Simulation summary

Task: estimate the PBE result for Al6 Ti1 W1 (#12).
Answer: density of states within about 0.4 eV of the Fermi energy 0.304 states/eV per atom

Task: estimate the PBE result for Br on the S site in a sheet of S2 W1 (1 in 24) (remark: doubtful).
Answer: work function 3.9 eV